Calculated properties

DFT (PBEsol) run on TiV3C2AsP (Cm, #8) finished: formation energy referenced to the P3m1 phases of TiV3C2P2 and TiV3C2As2 = 6.815 meV/atom